Pca2_1 HfO2 (001) slab in vacuum (8 cation layers), polarization along c, 1 OH⁻ adsorbed on the positive surface and 1 H⁺ on the negative surface per 26 Å² cell
functional: PBEsol on r2SCAN+rVV10 geometries
remark: not checked against measurements; sensitive to the arrangement of H
vacuum level of the positively polarized surface relative to the negatively polarized surface: 0.27 eV

Pca2_1 Hf0.5Zr0.5O2 (101) slab in vacuum (8 cation layers), polarized along c, alternating planes of hafnium and zirconium, 3 oxygen per 37 Å² of each face exchanged one-to-one for NH
functional: r2SCAN on r2SCAN+rVV10 geometries
remark: not checked against measurements; it may have no barrier to the lower form; sensitive to the arrangement of H; only metastable
vacuum level of the positively polarized surface relative to the negatively polarized surface: -1.85 eV

a free-standing (101) film of 6 cation layers cut from polar orthorhombic (Pca21) ZrO2, polar axis c, with 1 × (OH⁻ added on the positive face and H⁺ added on the negative face) per 37 Å² cell
functional: PBEsol on r2SCAN+rVV10 geometries
remark: not checked against measurements; sensitive to the arrangement of H
vacuum level of the positively polarized surface relative to the negatively polarized surface: -0.03 eV